Computed values

Ni2Cu3Au4 (C2/m); DFT (r2SCAN); Ni 3d partial density of states at the Fermi level per eV per Ni atom: 0.96; Cu 3d partial density of states at the Fermi level per eV per Cu atom: 0.10; Au 5d partial density of states at the Fermi level per eV per Au atom: 0.10
Ag2Zn4Ga (C2/m); DFT (r2SCAN); Ag 4d partial density of states at the Fermi level per eV per Ag atom: 0.038; Zn 3d partial density of states at the Fermi level per eV per Zn atom: 0.006; Ga 4s partial density of states at the Fermi level per eV per Ga atom: 0.050; Ga 4p partial density of states at the Fermi level per eV per Ga atom: 0.32
Sc2WRu3 (P-3m1); DFT (r2SCAN); Sc 3d partial density of states at the Fermi level per eV per Sc atom: 0.12; W 5d partial density of states at the Fermi level per eV per W atom: 0.35; Ru 4d partial density of states at the Fermi level per eV per Ru atom: 0.15
W2Ga3Al4 (C2/m); DFT (r2SCAN); W 5d partial density of states at the Fermi level per eV per W atom: 0.45; Ga 4s partial density of states at the Fermi level per eV per Ga atom: 0.054; Ga 4p partial density of states at the Fermi level per eV per Ga atom: 0.15; Al 3p partial density of states at the Fermi level per eV per Al atom: 0.091
YSc5Mg4 (P4/mmm); DFT (r2SCAN); Y 4d partial density of states at the Fermi level per eV per Y atom: 1.05; Sc 3d partial density of states at the Fermi level per eV per Sc atom: 1.28
La9B3C6I5 (Pmmn); DFT (r2SCAN); La 5d partial density of states at the Fermi level per eV per La atom: 0.72; La 4f partial density of states at the Fermi level per eV per La atom: 0.13; B 2p partial density of states at the Fermi level per eV per B atom: 0.20; C 2p partial density of states at the Fermi level per eV per C atom: 0.12; I 5p partial density of states at the Fermi level per eV per I atom: 0.028
ZrCrFe (C2/m); DFT (r2SCAN); Zr 4d partial density of states at the Fermi level per eV per Zr atom: 0.63; Cr 3d partial density of states at the Fermi level per eV per Cr atom: 0.63; Fe 3d partial density of states at the Fermi level per eV per Fe atom: 0.51
TiCrGe (P-62m); DFT (r2SCAN); Ti 3d partial density of states at the Fermi level per eV per Ti atom: 0.54; Cr 3d partial density of states at the Fermi level per eV per Cr atom: 0.53; Ge 4s partial density of states at the Fermi level per eV per Ge atom: 0.014; Ge 4p partial density of states at the Fermi level per eV per Ge atom: 0.12
MgAu8Ge2 (C2/m); DFT (r2SCAN); Au 5d partial density of states at the Fermi level per eV per Au atom: 0.093; Ge 4s partial density of states at the Fermi level per eV per Ge atom: 0.11; Ge 4p partial density of states at the Fermi level per eV per Ge atom: 0.49
Ga7Sn6 (R-3m); DFT (r2SCAN); Ga 4s partial density of states at the Fermi level per eV per Ga atom: 0.11; Ga 4p partial density of states at the Fermi level per eV per Ga atom: 0.22; Sn 5s partial density of states at the Fermi level per eV per Sn atom: 0.075; Sn 5p partial density of states at the Fermi level per eV per Sn atom: 0.36
LaGa2Al6 (P4/mmm); DFT (r2SCAN); La 5d partial density of states at the Fermi level per eV per La atom: 0.88; La 4f partial density of states at the Fermi level per eV per La atom: 0.11; Ga 4s partial density of states at the Fermi level per eV per Ga atom: 0.033; Ga 4p partial density of states at the Fermi level per eV per Ga atom: 0.28; Al 3p partial density of states at the Fermi level per eV per Al atom: 0.26
Chevrel phase YbMo6Se8; DFT (r2SCAN); Yb 5d partial density of states at the Fermi level per eV per Yb atom: 0.14; Yb 4f partial density of states at the Fermi level per eV per Yb atom: 4.44; Mo 4d partial density of states at the Fermi level per eV per Mo atom: 0.89; Se 4p partial density of states at the Fermi level per eV per Se atom: 0.32
W3Mo8 (C2/m); DFT (r2SCAN); W 5d partial density of states at the Fermi level per eV per W atom: 0.37; Mo 4d partial density of states at the Fermi level per eV per Mo atom: 0.46
Ag3HfTe4 (P-43m); r2SCAN+rVV10; Ag 4d partial density of states at the Fermi level per eV per Ag atom: 0.41; Hf 5d partial density of states at the Fermi level per eV per Hf atom: 0.76; Te 5s partial density of states at the Fermi level per eV per Te atom: 0.005; Te 5p partial density of states at the Fermi level per eV per Te atom: 1.35
Ba2Ga4SnGe3 (P-4m2); DFT (r2SCAN); Ba 5d partial density of states at the Fermi level per eV per Ba atom: 0.29; Ga 4s partial density of states at the Fermi level per eV per Ga atom: 0.086; Ga 4p partial density of states at the Fermi level per eV per Ga atom: 0.25; Sn 5s partial density of states at the Fermi level per eV per Sn atom: 0.057; Sn 5p partial density of states at the Fermi level per eV per Sn atom: 0.31; Ge 4s partial density of states at the Fermi level per eV per Ge atom: 0.048
BaMgZn2Al2 (P-3m1); DFT (r2SCAN); Ba 5d partial density of states at the Fermi level per eV per Ba atom: 0.95; Zn 3d partial density of states at the Fermi level per eV per Zn atom: 0.012; Al 3p partial density of states at the Fermi level per eV per Al atom: 0.54
NiRu2Al3 (Cmmm); DFT (r2SCAN); Ni 3d partial density of states at the Fermi level per eV per Ni atom: 0.18; Ru 4d partial density of states at the Fermi level per eV per Ru atom: 0.34; Al 3p partial density of states at the Fermi level per eV per Al atom: 0.11
Cu3CrF8 (C2); r2SCAN+U; Cu 3d partial density of states at the Fermi level per eV per Cu atom: 0.63; Cr 3d partial density of states at the Fermi level per eV per Cr atom: 0.008; F 2p partial density of states at the Fermi level per eV per F atom: 0.030
SrAg2 (Imma); DFT (r2SCAN); Sr 4d partial density of states at the Fermi level per eV per Sr atom: 0.44; Ag 4d partial density of states at the Fermi level per eV per Ag atom: 0.024
CaN2 (calcium diazenide) (I4/mmm); DFT (r2SCAN); Ca 3d partial density of states at the Fermi level per eV per Ca atom: 0.032; N 2p partial density of states at the Fermi level per eV per N atom: 0.12
Ta4Ir (I4/m); DFT (r2SCAN); Ta 5d partial density of states at the Fermi level per eV per Ta atom: 0.48; Ir 5d partial density of states at the Fermi level per eV per Ir atom: 0.33
Sr2Au3GaGe4 (P-4m2); DFT (r2SCAN); Sr 4d partial density of states at the Fermi level per eV per Sr atom: 0.18; Au 5d partial density of states at the Fermi level per eV per Au atom: 0.089; Ga 4s partial density of states at the Fermi level per eV per Ga atom: 0.072; Ga 4p partial density of states at the Fermi level per eV per Ga atom: 0.12; Ge 4s partial density of states at the Fermi level per eV per Ge atom: 0.037; Ge 4p partial density of states at the Fermi level per eV per Ge atom: 0.31
RbHg2F8 (P-1); DFT (r2SCAN); Hg 5d partial density of states at the Fermi level per eV per Hg atom: 0.63; F 2p partial density of states at the Fermi level per eV per F atom: 0.33
Zr3RhIrAuZn3 (P-6); DFT (r2SCAN); Zr 4d partial density of states at the Fermi level per eV per Zr atom: 0.88; Rh 4d partial density of states at the Fermi level per eV per Rh atom: 0.33; Ir 5d partial density of states at the Fermi level per eV per Ir atom: 0.37; Au 5d partial density of states at the Fermi level per eV per Au atom: 0.053; Zn 3d partial density of states at the Fermi level per eV per Zn atom: 0.009